Calculated properties

DFT (PBE) predicts that a 2D form of S2Se2SnZr (-1% in-plane biaxial strain) (remark: doubtful) has a density of electronic states g(E) within roughly 0.2 eV on either side of the Fermi level of 0.137 states/eV per atom.
DFT (PBE) gives LaZnSbO [P4/nmm] a Voigt–Reuss–Hill shear modulus of 21.05 GPa, a Young's modulus (Voigt–Reuss–Hill average) of 56.45 GPa, an elastic modulus C11 of 127.4 GPa, an elastic modulus C12 of 38.13 GPa, an elastic modulus C13 of 36.15 GPa and an elastic modulus C33 of 74.46 GPa.